Simulation summary

* Ba2O6PbTi (space group P4mm): DFT (r2SCAN) bulk modulus B0 126 GPa
* BaAg2ZrTe4 (space group Cmm2): DFT (PBE) hole conductivity effective mass (directional harmonic mean) 0.573 m0
* MoS4Ta (space group P-6m2), (0001) in-plane biaxial strain of -1%: PBE+D3(BJ) lowest q = 0 optical phonon frequency ν_opt (minus sign if imaginary) 28.17 cm⁻¹
* PbTi2SiO8 (space group P3m1): DFT (r2SCAN) calculated smallest valence-to-conduction band gap at the same k-point 2.072 eV
* Co3Cu4Ni (space group C2), (100) in-plane biaxial strain of -0.5%: EAM (force field) strain energy per atom 0.571 meV per atom, average in-plane stress (tensile positive) -1.631 GPa
* ordered In0.5Ga0.5P0.75As0.25 (space group R3m), (0001) in-plane biaxial strain of -1.5%: DFT (PBEsol) V/N 23 Å³/atom
* AlGa2In3N6 (space group Cm), at p = 8 GPa: DFT (PBE) V/N 13 Å³/atom
* CaMg2Sb2 (space group P-3m1), +2.4% uniaxial strain along [1-100]: GLLB-SC hole conductivity effective mass (directional harmonic mean) 0.260 m0
* shandite-type Co3InS2Sn: DFT (PBEsol) V/N 15 Å³/atom
* LaIn3 (space group Pm-3m): PET-OMat-S (machine-learned potential) V/N 28 Å³/atom
* AuCu2 (space group I4/mmm), -1% [110] uniaxial strain: PET-MAD-S 1.6 (machine-learned potential) V/N 13 Å³/atom
* Co6TaW (space group P-6m2), -1% [0001] uniaxial strain: MS2 mean density of states in a window of roughly ±0.2 eV centred on EF 0.824 states/eV per atom